Cs2HAuCl6 [I4/mmm]
functional: DFT-PBEsol
volume per atom: 28 Å3/atom

roquesite (copper indium sulfide)
functional: DFT (LDA)
calculated bandgap energy: 0.0 eV
experiment: band gap = 1.53 eV (bulk)

Y4Ir3Au [P4/mmm]
functional: vdW-DF
remark: doubtful
mean density of states in a window of roughly ±0.2 eV centred on E_F: 0.462 states/eV per atom

URuGa5 [P4/mmm], +2.4% shear strain between [110] and [001]
functional: DFT-r2SCAN
remark: not the ground state; doubtful: the cells may be in different spin or electronic states, so their differences needn't come from the stated change
E(ε) − E(0): -5.872 meV/atom

CsK2MnO4 [I-42m]
functional: LDA+U
harmonic average of the effective mass of holes over crystal directions: 2.285 m_e
highest spin moment of any atom: 1.880 μ_B

Sc2PdRh [P4/mmm]
functional: PET-OMat-S (machine-learned potential)
elastic constant C44: 49.10 GPa
polycrystalline Poisson's ratio ν (Hill average): 0.329
polycrystalline longitudinal elastic wave velocity v_l: 5.100 km s⁻¹
v_t (polycrystal): 2.575 km s⁻¹
θ_D from the mean sound velocity: 330.7 K

Cs2RbKCd4P4 [C2/m], +2% biaxial strain in the (010) plane
functional: DFT-r2SCAN
volume per atom: 32 Å3/atom

scandium(III) telluride (Sc2Te3) [Fddd], +0.5% biaxial strain in the (100) plane
functional: DFT-HSE06
calculated smallest valence-to-conduction band gap at the same k-point: 0.722 eV
E(ε) − E(0): 0.345 meV/atom
half-trace of the in-plane stress tensor (compression negative): 0.397 GPa

Y2Al3 [Cmcm]
functional: PET-OMat-S (machine-learned potential)
volume per atom: 22 Å3/atom

InGa5P2As4 [Pm], +2.4% biaxial strain in the (001) plane
functional: DFT-PBEsol
remark: doubtful: the gap is so narrow that the bands may be inverted
electron effective mass m*: 0.03 m_e

Ti2RuNi2Si5 [P4/mmm]
functional: PET-OMat-S (machine-learned potential)
elastic constant C44: 47.00 GPa
polycrystalline Poisson's ratio ν (Hill average): 0.421
polycrystalline longitudinal elastic wave velocity v_l: 5.845 km s⁻¹
v_t (polycrystal): 2.158 km s⁻¹
θ_D from the mean sound velocity: 310.4 K

BaSrGe2Se4 [P2/m]
functional: DFT-HSE06
electron effective mass m*: 0.25 m_e